Q: What does r2SCAN+rVV10 give for KPrS2 (R-3m)?
A: The bulk/shear modulus ratio is 1.57, the longitudinal acoustic velocity is 4.75 km/s, the transverse sound velocity is 2.79 km/s, the mean sound velocity vm is 3.09 km/s, the TD is 303 K and the lower limit of lattice thermal conductivity is 0.62 W/m-K.

Task: estimate the HSE06 result for Co₂La₂O₇ (I4̄, tetragonal).
Answer: largest magnitude of the magnetisation integrated over one Co-centred atomic sphere 2.44 μB and largest magnitude of the magnetisation integrated over one O-centred atomic sphere 0.15 μB

Task: estimate the r2SCAN result for UY₂Sr₃N₆ (C2/m, monoclinic).
Answer: atomic volume 16 Å³/atom

Task: estimate the r2SCAN result for ErS2 (P4/nmm).
Answer: g(EF) 0.12 per eV per atom

Q: What does r2SCAN shifted to the HSE06 gap give for PaMg₂Tl₃S₆ (C2/m, monoclinic)?
A: The theoretical energy difference ΔE (absorption onset minus band gap) is 0.79 eV, the E_onset (direct absorption, α = 10/μm) is 3.23 eV, the α_dir(589 nm) is 0.00 per μm and the theoretical maximum power conversion efficiency of a 0.5 μm thick solar cell from direct absorption is 4.9 %.

Q: What does r2SCAN+rVV10 give for InBi₃S₆ (Cmc2₁, orthorhombic)?
A: The bulk modulus B is 57 GPa.

Q: What does r2SCAN give for Al₅AgLa₂ (Cmcm, orthorhombic)?
A: The Ag–Al nearest-neighbor distance is 2.60 Å, the closest Al–Al contact distance is 2.64 Å and the La–Al nearest-neighbor distance is 3.23 Å.

Task: estimate the r2SCAN+rVV10 result for Tl₃BSe₃ (P2₁/m, monoclinic).
Answer: theoretical bandgap 1.1 eV

Q: What does r2SCAN give for Hg₁₉Cs₅ (I4/m, tetragonal)?
A: The cesium 5p occupation number per atom is 6.0, the occupied Cs 5p band center relative to the Fermi level is -10.17 eV, the mercury 5d occupation number per atom is 10 and the occupied Hg 5d band center relative to the Fermi level is -7.51 eV.

Task: estimate the r2SCAN result for In₃Au₂Mg₃ (P6̄2m, hexagonal).
Answer: atomic volume 21 Å³/atom

Q: What does r2SCAN give for Ca2Ag4ZnAl3 (P-4m2)?
A: The C_abs/V of a small sphere in water (400–700 nm) is 32 μm²/μm³ and the C_abs/V of a small sphere in water (700–1350 nm) is 3.1 μm²/μm³.

Task: estimate the r2SCAN result for SrLa2YCo (P4/mmm).
Answer: mean Bader basin volume V_Bader of Sr 28.0 Å3, mean Bader basin volume V_Bader of La 36.6 Å3, mean Bader basin volume V_Bader of Y 36.7 Å3 and mean Bader basin volume V_Bader of Co 33.2 Å3